Calculated properties

We ran transition-state theory on HSE06-D3(BJ)//r2SCAN+rVV10 on the reaction Si2H6(g) → Si2H5* + H* (dissociative adsorption) at two top atoms that face each other across a trough (bare Si and bare Si) on otherwise H-covered Si(110) (1.25 nm² cell) (remark: r2SCAN+rVV10 missed its lab check on barriers; a barrierless path may exist) and found that its log10 of the rate constant of crossing the barrier in s⁻¹ (from the adsorbed state, 1000 °C) is 11.5.
When an aluminum dopant on a niobium site in zeta-Nb2O5 is calculated with r²SCAN, the displacement of the Al atom from the lattice site (charge 0) is 0.24 Å.
When Ru(acac) adsorbed on Al-terminated RuAl(100) precovered with 13.6 O per nm² (1.61 nm² cell, acac: acetylacetonate) is calculated with optB88-vdW//rev-vdW-DF2 (remark: the same calculation in rev-vdW-DF2 missed its lab check on clean surfaces; the surface itself rearranges; the layer rearranges into a lower form than its reference; an adsorbed atom has sunk below the surface; the layer has a lower arrangement that the search missed; the search may have missed a lower arrangement of the layer; may include a further rebuilding of the surface), the formation energy (against Ru(s), CH4(g), H2O(g) and H2(g)) is 3.39 eV.
We ran DD-PBE0 on HSE06 geometries on a gallium dopant on a silicon site complexed with a potassium interstitial defect in alpha-quartz SiO2 (space group P3221) (charge +1, spin 1/2, about C1 symmetry, nucleus: O with 1 Si at 1.62 Å, 1 Ga at 1.81 Å and 1 K at 2.77 Å, 2.47 Å from the atom with the most spin) (remark: HSE06, which gave the structure, may spread the hole too far; the sign means little, as η is near 1) and found that its quadrupole coupling eQVzz/h of ¹⁷O is 3.72 MHz.
When a ruthenium interstitial defect in MgZn3Se4 (magnesium zinc selenide) (space group P-43m) (ordered phase of the alloy) is calculated with HSE (remark: a lower state may be missing; this method missed its lab check), the highest stable charge is 2 e and the lowest stable charge is 0.00 e.
We ran HSE on C on Si's site next to Hf on Si's site in β-Si3N4 (space group P63/m) (net spin 1 μB at charge +1 and 0 μB at charge 0, in a metastable form at charge 0) (remark: such barriers missed their lab check, and real ones can be far lower) and found that its Marcus capture barrier (hole capture at charge 0) is 0.00 eV.
We ran r2SCAN+rVV10//rev-vdW-DF2 on on-surface decomposition of Al(CH3CH(CH2)CH3)3Br* to Al(CH3CH(CH2)CH3)3* and Br* on D0₂₃ ZrAl3(110) with Al termination (remark: the same calculation in rev-vdW-DF2 missed its lab check; no saddle was found on the path; a reactant or product has no intact minimum) and found that its energy of the proposed path's top above the adsorbed reactant is 0.27 eV.
We ran one-shot HSE06 on r2SCAN+rVV10 orbitals and geometries on a free-standing (111)-cut slab of CaF₂-type CeO2 (Fm-3m) containing 5 cation planes (after adsorption of 3 NH3 per 51 Å² on each of the two surfaces) (remark: not checked against measurements; some molecules are loosely bound and turn easily; sensitive to the arrangement of H; one-shot gaps come out too wide in this compound; the k-mesh can miss a band edge) and found that its electron affinity (mean of both faces) is 1.31 eV and its theoretical band gap (counting any surface states) is 4.39 eV.
We ran HISS on a regular silicon–oxygen bond near the interface of SiO2 on the polar faces of 4H-SiC (1.7 Å into the amorphous SiO2 from interface 1, the Si face, (0001), of 4H-SiC against SiO2, total charge 0, reaction: among the atoms of Si-O + HF, a step that breaks F-H and forms Si-F and O-H) (remark: one path at one site in one model; not checked against measurements) and found that its reaction energy (final less initial state) is 1.01 eV.
When gaseous W(PF3)2 (name: bis(trifluorophosphine)tungsten) is calculated with G0W0@ωB97X-D3(BJ)//ωB97X-D3(BJ) (remark: not checked against measurements), the binding energy of occupied level 1 (counted from the highest, with levels of like energy grouped) is 7.4 eV, the binding energy of occupied level 2 (counted from the highest, with levels of like energy grouped) is 7.9 eV, the binding energy of occupied level 3 (counted from the highest, with levels of like energy grouped) is 8.3 eV, the binding energy of occupied level 4 (counted from the highest, with levels of like energy grouped) is 8.9 eV, the binding energy of occupied level 5 (counted from the highest, with levels of like energy grouped) is 12.3 eV and the binding energy of occupied level 6 (counted from the highest, with levels of like energy grouped) is 12.6 eV.
When the reaction Ba(HCOO)* + F* + HCOOH(g) → Ba(HCOO)2* + HF(g) at a top Ba atom (originally bonded to 7 F) on BaF2(111) surface (1.48 nm^2 surface supercell) is calculated with rev-vdW-DF2//r2SCAN+rVV10 (remark: not checked against measurements), the reaction energy of the ligand's uptake is 0.19 eV.
When a Zn atom (bonded to 4 O at 1.96 to 2.07 Å) (the higher in coupling of 2 such) in amorphous mixed oxide of indium, gallium and zinc in the atomic proportions 1:3:6 (undefected host, quenched structure no. 8) is calculated with HSE06 on r2SCAN geometries (remark: such values missed their lab check; a learned potential made the glass), the quadrupole coupling C_Q of ⁶⁷Zn is 16.5 MHz.
When an Sn atom inserted into amorphous Zr2Al2O7 (charge 0 e, most stable site in each amorphous cell, cell-averaged) is calculated with r²SCAN (remark: this method missed its lab check; a learned potential made the glass; charge or spin leaves the guest in some cells), the distance from Sn to its nearest atom is 2.02 Å.
We ran r2SCAN+rVV10 on a 4-layer stack of GaS in AbbA CaaC BccB CbbC stacking (stacking sequence read from the bottom up, capital letters denote anions) (remark: not checked against measurements) and found that its interlayer binding energy (per interface) is 15.58 meV/Å², its electrostatic potential step (vacuum above minus below) is 20.8 mV and its out-of-plane 2D polarization (positive upward) is 0.184 pC/m.
We ran PBEsol + Boltzmann transport on the Ta-Ir compound TaIr (space group Pmma) (remark: the same calculation in r2SCAN missed its lab check; the phonons aren't converged; the lattice has imaginary phonons at 295 K in one or more functionals) and found that its phonon-limited resistivity at 373 K (along a) is 57.8 μΩ cm, its phonon-limited resistivity at 373 K (along b) is 31.9 μΩ cm, its phonon-limited resistivity at 373 K (along c) is 32.7 μΩ cm and its phonon-limited resistivity at 373 K (averaged over directions) is 37.9 μΩ cm.
We ran PBE0-D3(BJ)/SMD//B3LYP-D4 on the Ge(OH)3-GeH3 germanium cluster model with its Ge-Ge bond oxidized by H2O2 and NH3 in aqueous solution (stepwise oxidation mechanism, with 3 additional explicit waters, etchant as a preformed complex at 1 M) (remark: this method missed its lab check; the change with temperature is unreliable; ωB97M-V's barriers for Ge and SiGe are far above those from measured etch rates) and found that its log10 of the Eyring rate per bond in s⁻¹ (80 °C, 1 mol/L of preassociated etchant) is -1.8.
We ran r2SCAN on HSE06 geometries on a lutetium dopant on a hafnium site complexed with a silicon dopant on a hafnium site in baddeleyite-type HfO2 (charge 0, spin 1/2, about C1 symmetry, nucleus: Hf with 7 O at 2.05 to 2.23 Å, 2.16 Å from the atom with the most spin) (remark: a lower, rearranged state exists; the isotropic part lacks core polarization) and found that its isotropic ¹⁷⁷Hf hyperfine coupling a is -9.74 MHz and its axial ¹⁷⁷Hf hyperfine coupling b (A∥ = a + 2b) is -0.47 MHz.
We ran G0W0@ωB97X-D3(BJ)//ωB97X-D3(BJ) on gaseous CoF(CO)2 (name: dicarbonylfluorocobalt) (remark: not checked against measurements) and found that its binding energy of occupied level 1 (counted from the highest, with levels of like energy grouped) is 8.9 eV, its binding energy of occupied level 2 (counted from the highest, with levels of like energy grouped) is 9.1 eV, its binding energy of occupied level 3 (counted from the highest, with levels of like energy grouped) is 9.4 eV, its binding energy of occupied level 4 (counted from the highest, with levels of like energy grouped) is 9.7 eV, its binding energy of occupied level 5 (counted from the highest, with levels of like energy grouped) is 10.2 eV and its binding energy of occupied level 6 (counted from the highest, with levels of like energy grouped) is 10.5 eV.
When antipolar orthorhombic (Pbca) HfO2 with Gd on 12.5% of the cation sites and compensating vacancies on 3.12% of the O sites (clamped to the polar phase's (111) plane at 0% biaxial strain, in its own lowest orientation, one quasi-random Hf28Gd4O62 cell) is calculated with r2SCAN+rVV10, the effective coordination number of Gd is 6.7, the mean bond length of Gd is 2.313 Å, the effective coordination number of Hf is 6.6, the mean bond length of Hf is 2.125 Å, the effective coordination number of O is 3.4 and the mean bond length of O is 2.137 Å.
When the gas-phase dissociation GaCl2(NC4H8) → GaCl2 + NC4H8 (ligand: pyrrolidino) is calculated with CCSD(T)//ωB97X-D3(BJ) (remark: not checked against measurements), the bond dissociation energy at 0 K is 3.29 eV.
When an In atom (bonded to 6 O; 3.61 Å from the defect) at interstitial H (charge -1; as H on metal; nearest metals In at 1.7 Å, Ga at 2.3 Å, Ga at 2.7 Å, Ga at 2.9 Å and Ga at 3.0 Å) in amorphous In-Ga oxide (In:Ga = 1:5) is calculated with HSE06 on r2SCAN geometries (remark: such values missed their lab check, which had only other elements; a learned potential made the glass; usually not the lowest form at this charge; includes a lasting rearrangement of the glass), the quadrupole coupling C_Q of ¹¹⁵In is -161 MHz.
When the reactant-side complex (gas-phase protolysis, ScBr2Cl + HCl → ScBrCl2 + HBr) (singlet spin state) is calculated with PW6B95-D3(BJ)//ωB97X-D3(BJ) (remark: not checked against measurements), the enthalpy at 298 K relative to the separated reactants is -56.3 kJ/mol.
When gaseous BH2F (name: fluoroborane) is calculated with binary-encounter-Bethe (BEB) theory on G0W0 levels//ωB97X-D3(BJ) (remark: not checked against measurements), the total electron-impact ionization cross section at 15 eV is 0.134 Å², the total electron-impact ionization cross section at 20 eV is 0.696 Å², the total electron-impact ionization cross section at 30 eV is 1.92 Å², the total electron-impact ionization cross section at 50 eV is 3.06 Å², the total electron-impact ionization cross section at 70 eV is 3.46 Å² and the total electron-impact ionization cross section at 100 eV is 3.55 Å².
When the gas-phase dissociation NbF5(thf)⁺ (in loosely held pieces) → NbF5⁺ + THF (thf: tetrahydrofuran) is calculated with ωB97M-V//ωB97X-D3(BJ) (remark: not checked against measurements), the dissociation energy at 0 K is 4.33 eV.
We ran ωB97M-V//ωB97X-D3(BJ) on the gas-phase conversion of TaH2(CH3)Cl2 to TaH3Cl2 via protonolysis by H2 with release of CH4 and found that its Eckart tunneling factor at the highest transition state (100 °C) is 2, its Eckart tunneling factor at the highest transition state (200 °C) is 1.5, its Eckart tunneling factor at the highest transition state (300 °C) is 1.3 and its Eckart tunneling factor at the highest transition state (400 °C) is 1.2.
When the etch step *La + *OH + HCl(g) → *La-Cl + H2O(g) (HCl turning OH into H2O) on hydroxylated hexagonal La2O3(0001), with 10.0 OH per nm² (supercell cross-section 1.20 nm²) is calculated with HSE06-D3(BJ)//r2SCAN+rVV10 (remark: not checked against measurements; the surface has many forms, and lower ones may exist; the surface is metastable, as it has a lower form), the reaction energy (from the separated reactants to the separated products) is -1.45 eV and the reaction energy (from the separated reactants to the adsorbed products, before desorption) is -1.74 eV.
When the conversion of adsorbed CH2CHCH2 and adsorbed oxygen into adsorbed CH2CCH2 and adsorbed OH on Pt(111) is calculated with optB88-vdW//rev-vdW-DF2 (remark: the same calculation in rev-vdW-DF2 missed its lab check), the activation barrier from the separately adsorbed reactants is 1.65 eV.
When an O atom (bonded to 1 Ga and 2 Zn; 3.11 Å from the defect) at interstitial H (charge -1; as H on metal; nearest metals Ga at 1.7 Å, Zn at 1.7 Å, Zn at 2.7 Å, Ga at 3.3 Å and Ga at 3.3 Å) in amorphous InGaZnO4 is calculated with HSE06 on r2SCAN geometries (remark: such values missed their lab check; a learned potential made the glass; usually not the lowest form at this charge; includes a lasting rearrangement of the glass), the quadrupole coupling C_Q of ¹⁷O is 5.43 MHz.
When Cl solute atom in the [001]-tilt Σ5 (210) symmetric grain boundary of bcc W (solute coverage of one atom per 0.90 nm²) is calculated with RPBE (remark: only its sign in r2SCAN was checked against measurements; the fracture surfaces are metastable), the Rice-Wang change in the work of separation per solute atom (negative if embrittling) (solute left where the cleavage finds it) is -4.48 eV.
When bond cleavage in adsorbed CCHCHCHCHC yielding CCHCHCCHC* + H* on the Mo/Si termination of tetragonal MoSi2(110) is calculated with r2SCAN+rVV10//rev-vdW-DF2 (remark: not checked against measurements), the reaction energy (each species adsorbed separately) is 0.30 eV.
When Co migration by the vacancy mechanism in RhSi (space group Pnma) (on Si's site, paired with a vacancy of Si, axes b < a < c) is calculated with RPBE on r2SCAN geometries (remark: not checked against measurements; activation energies built on it missed their lab check), the migration barrier (along [010]) is 0.53 eV, the upper bound on the migration barrier (in all three dimensions) is 1.55 eV and the top of the highest hop in which the guest moves (above the lowest guest-vacancy pair) is 0.19 eV.
We ran GGA-PBEsol on a tungsten interstitial defect in zinc blende SiGe (space group F-43m) (ordered alloy, lowest-energy configuration along the migration path) (remark: not checked against measurements) and found that its relaxation volume (charge 0) is 3.8 Å³.